First-principles data

According to SevenNet-0 (machine-learned potential), monoclinic GeIrLa2 (P21/m) (remark: doubtful: it relaxed to a cell whose proportions differ from the given one's by over 8%) has a B0 of 65 GPa.
At the DFT-r2SCAN level, tetragonal Ge4MoTaV4Zr2 (I4mm) (at the lattice parameters of Zr2Ti4TaMoGe4) shows a B0 of 134 GPa.
According to DFT-r2SCAN, hexagonal CeNiSi (P63/mmc) has a B0 of 110 GPa.
At the DFT-PBEsol level, cubic NSnY3 (Pm-3m) shows a B0 of 97 GPa.
According to DFT-r2SCAN, Ag2CdSnSe2Te2 (C2) has a B0 of 45 GPa.
At the DFT-r2SCAN level, Mg2Sc2O5 (P63/mmc) shows a B0 of 151 GPa.
Experimentally, Mg2GeO4 (olivine, Pnma) has a bulk modulus of 120 GPa (single crystal, 298 K, adiabatic). According to rigid-ion Morse (force field), orthorhombic magnesium orthogermanate (Imma) has a B0 of 151 GPa.
According to SevenNet-l3i5 (machine-learned potential), orthorhombic AgAl6Co5 (Cmmm) has a B0 of 164 GPa.
According to MACE-MPA-0 (machine-learned potential), orthorhombic Mo2NiRh (Pmmn) has a B0 of 250 GPa.
According to PET-OMat-S (machine-learned potential), tetragonal Ru2SnY3 (P4/mmm) has a B0 of 86 GPa.
At the DFT-HSE06 level, tetragonal AgCNi2Ru (P4/mmm) shows a B0 of 221 GPa.
At the DFT-PBEsol level, tetragonal CdCo2Mg (P4/mmm) (remark: not the ground state) shows a B0 of 115 GPa.